Computed values

Crystal & Symmetry & Functional & Result & observed \\
\hline
orthorhombic potassium pentazolate & Pnma, orthorhombic & r2SCAN meta-GGA & mass per unit volume 1.97 g/cm³; energy above the convex hull of competing phases 125 meV/atom; cohesive energy 4.14 eV per atom & KN5 (phase not stated): density 2.002 g/cm³ (single crystal, 150 K, X-ray diffraction) \\
Ba4Rh3C5 & C2/m & r2SCAN meta-GGA & width of the photon-energy interval showing hyperbolic behaviour 0.37 eV; chroma C* 5; L* 67.6; CIELAB a* -5; b* component in CIE L*a*b* color space 1; minimum ħω_p over polarizations 0.59 eV & - \\
cubic MnLu2S4 & Fd-3m, cubic & r2SCAN meta-GGA & formation energy per atom -1.99 eV per atom & - \\
ZrNbSb & I4/mmm & r2SCAN meta-GGA & T_vis (daylight, 200 nm thick film) 0.00 %; −ε_1/ε_2 at 555 nm 0.00; reflectivity at 555 nm 54 %; reflectance difference between polarizations at 555 nm 1 points & - \\